DFT results

[HSE] Cu2Sn (Fm-3m): minimum optical phonon frequency ω_min at the Γ point (imaginary modes negative) = 112.8 cm-1